Calculated properties

| Compound | Space group | Case | Theory | Remark | Result |
|---|---|---|---|---|---|
| La₂AlRuO₆ | P2₁/c, #14 | - | DFT (r2SCAN) | - | energy of formation -2.98 eV/atom |
| RbLa₂PS₂ | P3̄m1, #164 | - | r2SCAN+rVV10 | - | net moment 0.00 μB/atom |
| CaAgCl₃ | R3c, #161 | - | r2SCAN+rVV10 | - | energy of formation -1.93 eV/atom |
| Sr3WO6 | R-3 | - | DFT (r2SCAN) | - | volume 16.0 Å³/atom |
| NaAgSnTe₂ | P4/nmm, #129 | - | HSE06 with spin-orbit coupling | - | excess of the least direct gap over the band gap by HSE06 with spin-orbit coupling 0.00 eV; narrowing of HSE06's band gap by spin-orbit coupling 0.13 eV |
| LiCu₄Mg₉BeAl₅Te₂₀ | P1, #1 | - | r2SCAN+rVV10 | - | density 4.43 g/cm³; energy above competing phases 22 meV/atom; cohesive energy 3.39 eV/atom |
| BiS2 | C2/m | (20-3) surface | r2SCAN+rVV10 | may be polar | surface energy 0.56 J/m2 |
| ZrAl₂₆B₅₄ | P6/mmm, #191 | - | DFT (r2SCAN) | - | energy of formation -0.07 eV/atom |
| Be₃W₃H₁₆C₄O₁₂ | P4̄3n, #218 | - | r2SCAN+rVV10 | - | net moment 0.00 μB/atom |
| Ba₃TiO₄(O₂) | I4/mcm, #140 | - | DFT (r2SCAN) | - | density 5.48 g/cm³; energy above competing phases 57 meV/atom; cohesive energy 5.65 eV/atom |
| ZrPd₆Sn | Fm3̄m, #225 | (110) slab | DFT (r2SCAN) | - | surface energy 1.74 J/m2 |
| Sr₄InO₅ | I4, #79 | - | DFT (r2SCAN) | - | volume 16.8 Å³/atom |
| SrScHf₂N₄ | Imma, #74 | (110) slab | DFT (r2SCAN) | - | work function 1.44 eV |
| Na₂CaTeBr₂ | Ibam, #72 | - | DFT (r2SCAN) | - | calculated band gap 3.18 eV |
| PaO(BO₃) | P1̄, #2 | - | DFT (r2SCAN) | - | density 5.64 g/cm³; energy above competing phases 52 meV/atom; cohesive energy 7.24 eV/atom |
| Zr₅Pt₂In₄ | Pnma, #62 | - | DFT (r2SCAN) | - | bulk modulus 120 GPa |